Computed values

Within HSE06 hybrid DFT, H interstitial in amorphous In-Si-O (In:Si = 14:1) (remark: a learned potential made the glass; not checked against measurements; in r2SCAN it would probably ionise first at some sites) is found to have a standard deviation over sites of the lowest single-hop barrier (charge -1, H moves among the metals) of 0.29 eV.
Within HSE06-D3(BJ)//r2SCAN+rVV10, the reaction O-H* + ZnEt2 → O-ZnEt* + C2H6 (first ligand exchange) on α-cristobalite SiO2(101) with 2.4 OSiMe3 and 2.4 OH per nm² (1.63 nm² cell) is found to have a lowest unoccupied level of the slab (after the step, with any gaseous product gone, relative to vacuum) of -0.79 eV.
Within r2SCAN+rVV10, a gain peak (mostly the antisymmetric deformation of CH3 bonded to N) in the infrared difference spectrum (after less before, reacting groups only, field normal to the surface, 20 cm-1 line width) of the step SiMe3(NMe2) → SiMe3* + NMe2* on clean GaN(10-10) (cell covering 1.0 square nanometres) (remark: not checked against measurements; the product may have lower forms) is found to have an infrared intensity gained (per cell, as that of one line of the same height) of 2.6 km/mol.
Within TASK, near-interfacial O_i defect in an a-ZrO2/a-Al2O3 stack (in a-Al2O3 0.2 Å from interface 2, nearest neighbours 1 Al + 1 O + 2 Zr when q = 0, 1 Al + 2 Zr when q = -2) (remark: one site in one model; a metastable level in HSE06; the same calculation in HSE06 missed its lab check) is found to have a transition level above valence band of amorphous ZrO2 (0/-1) of 1.47 eV.